First-principles data

Q: What does PET-OMat-S (machine-learned potential) give for the (001) FeB-type HfSi surface [Pnma, orthorhombic] (12.9 Å thin film)?
A: The surface energy is 2.21 J/m².

Q: What does SevenNet-0 (machine-learned potential) give for the (110) MnFeCo₂ surface [P4mm, tetragonal] (6.9 Å thin film)?
A: The surface energy is 2.15 J/m².

Task: estimate the DFT-PBE result for the (010) In₂ScAlN₄ surface [Cm, monoclinic] (5.2 Å thin film).
Answer: surface energy 1.40 J/m²

Task: estimate the DFT-PBEsol result for the (112̄0) Ga₃AlSb₄ surface [P3m1, trigonal] (10.8 Å thin film).
Answer: surface energy 0.51 J/m²

Q: What does LAK give for the (11-20) surface of Li4PCl [R-3m] (10.5 Å film) (remark: doubtful: it includes the strain energy of another functional's geometry)?
A: The surface energy is 0.44 J/m².

Task: estimate the DFT-PBE result for the (11-20) surface of TaSiC2 [R3m] (8.0 Å film) (remark: doubtful: it includes the strain energy of another functional's geometry).
Answer: surface energy 1.87 J/m²

Q: What does DFT-PBE give for the (112̄0) PtSeTe surface [P3m1, trigonal] (5.9 Å thin film) (remark: doubtful: it includes the strain energy of another functional's geometry)?
A: The surface energy is 0.69 J/m².

Q: What does DFT-PBEsol give for the (110) surface of AuAlGa [F-43m] (8.5 Å film)?
A: The surface energy is 1.12 J/m².

Q: What does MACE-MPA-0 (machine-learned potential) give for the (112̄0) PbSnSb₂ surface [P6̄m2, hexagonal] (10.3 Å thin film)?
A: The surface energy is 0.21 J/m².

Task: estimate the DFT-r2SCAN result for the (11-20) surface of In2PAs [R3m] (4.2 Å film) (remark: doubtful: it includes the strain energy of another functional's geometry).
Answer: surface energy 0.52 J/m²

Q: What does CHGNet 0.3.0 (machine-learned potential) give for the (110) zincblende AlAs surface [F4̄3m, cubic] (4.0 Å thin film)?
A: The surface energy is 0.46 J/m².

Q: What does AM05 give for the (110) WNi surface [P4/mmm, tetragonal] (5.6 Å thin film) (remark: doubtful: it includes the strain energy of another functional's geometry)?
A: The surface energy is 3.47 J/m².

Q: What does DFT-r2SCAN give for the (010) surface of marcasite-type OsP2 [Pnnm] (11.8 Å film)?
A: The surface energy is 2.01 J/m².

Task: estimate the WC result for the (112̄0) PtTe surface [R3̄m, rhombohedral] (5.9 Å thin film) (remark: doubtful: it includes the strain energy of another functional's geometry).
Answer: surface energy 1.14 J/m²

Q: What does DFT-PBE give for the (010) surface of Ni2GeSi [Pmc21] (16.9 Å film) (remark: doubtful: it includes the strain energy of another functional's geometry)?
A: The surface energy is 1.92 J/m².

Q: What does BLYP give for the (112̄0) NiCo₂Si₆ surface [P3̄m1, trigonal] (7.5 Å thin film) (remark: doubtful: it includes the strain energy of another functional's geometry)?
A: The surface energy is 0.87 J/m².

Task: estimate the revPBE result for the (100) surface of matlockite-type SrFBr [P4/nmm] (4.2 Å film) (remark: doubtful: it includes the strain energy of another functional's geometry).
Answer: surface energy 0.04 J/m²

Task: estimate the DFT-PBE result for the (112̄0) SnSi₄C₃Ge₂ surface [R3m, rhombohedral] (3.5 Å thin film).
Answer: surface energy 0.54 J/m²

Task: estimate the PW91 result for the (001) rocksalt CaS surface [Fm3̄m, cubic] (14.1 Å thin film).
Answer: surface energy 0.43 J/m²

Task: estimate the PET-OMat-S (machine-learned potential) result for the (100) orthorhombic perovskite NaSbO₃ surface (11.0 Å thin film).
Answer: surface energy 1.08 J/m²

Q: What does DFT-PBE give for the (110) B2 NiAl surface (8.2 Å thin film)?
A: The surface energy is 1.58 J/m².

Task: estimate the DFT-r2SCAN result for the (110) LaIrP surface [I4₁md, tetragonal] (5.8 Å thin film) (remark: doubtful: it includes the strain energy of another functional's geometry).
Answer: surface energy 1.13 J/m²

Task: estimate the RPBE result for the (100) Sr₂HfSnO₆ surface [I4/m, tetragonal] (11.3 Å thin film) (remark: doubtful: it includes the strain energy of another functional's geometry).
Answer: surface energy 1.06 J/m²

Q: What does DFT-PBE give for the (001) rocksalt ZrN surface (6.8 Å thin film) (remark: doubtful: it includes the strain energy of another functional's geometry)?
A: The surface energy is 1.34 J/m².

Task: estimate the MACE-MPA-0 (machine-learned potential) result for the (11-20) surface of CdSiAs2 [R3m] (8.2 Å film).
Answer: surface energy 0.22 J/m²

Q: What does DFT (LDA) give for the (100) HfSiSe surface [P4/nmm, tetragonal] (7.2 Å thin film) (remark: doubtful: it includes the strain energy of another functional's geometry)?
A: The surface energy is 1.80 J/m².

Task: estimate the DFT-PBEsol result for the (110) LiTiO₂ surface [P4/mmm, tetragonal] (4.2 Å thin film).
Answer: surface energy 0.94 J/m²

Q: What does DFT-r2SCAN give for the (112̄0) Ni₂AsBi surface [P6̄m2, hexagonal] (7.6 Å thin film)?
A: The surface energy is 0.81 J/m².

Task: estimate the r²SCAN+SOC result for the (001) HfTa₂C₃ surface [I4/mmm, tetragonal] (6.7 Å thin film).
Answer: surface energy 1.76 J/m²

Q: What does DFT-PBEsol give for the (112̄0) Pb₂SSe surface [P3m1, trigonal] (10.1 Å thin film)?
A: The surface energy is 0.16 J/m².

Q: What does DFT-PBEsol give for the (112̄0) Al₄P₃As surface [R3m, rhombohedral] (3.9 Å thin film)?
A: The surface energy is 0.76 J/m².

Q: What does MACE-MPA-0 (machine-learned potential) give for the (010) monoclinic NbTe₂ surface (3.6 Å thin film) (remark: doubtful)?
A: The surface energy is 0.35 J/m².